Computed values

PBE+D3(BJ) predicts that InGaSeTe (space group Cm) (+1.5% biaxial strain in the (100) plane) has a cell length a of 16.59 Å, a unit cell dimension b of 4.117 Å, a cell parameter along the c axis of 7.067 Å, a density ρ of 5.418 g/cc, a mean NN distance of 2.630 Å and a min. Se–1NN distance of 2.533 Å.
PBE predicts that MgZnO2 (space group R3m) (-1.2% uniaxial strain along [11-20]) has an ε(0) of 7.8.
PBE gives NiPtCoCu (space group Pmmm) a volume per atom of 12.6 A^3/atom.
r2SCAN predicts that ZnAgLa2Sb4 (space group P-4m2) (-3% biaxial strain in the (001) plane, other dimensions held) has an average DOS within approximately ±0.2 eV of the Fermi level of 0.190 states/eV per atom, a ΔE vs. the undeformed cell of 25.49 meV per atom and a ⟨σ∥⟩ (tension positive) of -5.459 GPa.
MACE-MPA-0 (machine-learned potential) predicts that MnCdO2 (space group R-3m) (remark: not the ground state) has a polycrystalline shear modulus in the Voigt-Reuss-Hill approximation of 50.14 GPa, a Hill-averaged Young's modulus of 135.0 GPa, a C11 of 232.8 GPa, a C12 of 125.2 GPa, a C13 of 99.65 GPa and a C33 of 212.7 GPa.
SCAN predicts that RhRu (space group P-3m1) has a volume per atom of 13.6 A^3/atom.
PBEsol predicts that AlScMgO4 (space group R3m) (+1.6% uniaxial strain along [11-20]) has a cell length a of 3.240 Å, a cell parameter along the c axis of 24.73 Å, a density ρ of 3.512 g/cc, a mean NN distance of 1.927 Å, a min. Mg–1NN distance of 1.954 Å and a d_max from Mg to its first coordination shell of 1.980 Å.
MACE-MPA-0 (machine-learned potential) predicts that Mn2Si5 (space group P4/mmm) has a polycrystalline shear modulus in the Voigt-Reuss-Hill approximation of 76.70 GPa, a Hill-averaged Young's modulus of 196.3 GPa, a C11 of 229.3 GPa, a C12 of 91.64 GPa, a C13 of 100.4 GPa and a C33 of 308.7 GPa.
B3LYP gives Cd3Se2Te (space group P3m1) (+3% biaxial strain in the (0001) plane, other dimensions held) a calculated minimum direct band gap of 1.095 eV.
WC predicts that AlBSb2 (space group Pmma) (remark: doubtful: it includes the strain energy of another functional's geometry) has a ΔHf of 0.72 eV per atom.
PET-MAD-S 1.6 (machine-learned potential) gives ZnCdSe2 (space group R3m) a lowest zone-centre optic mode frequency (negative when imaginary) of 43.46 cm⁻¹.
PBE predicts that Pb5Sn2Si (space group P3m1) has an average DOS within approximately ±0.2 eV of the Fermi level of 0.276 states/eV per atom.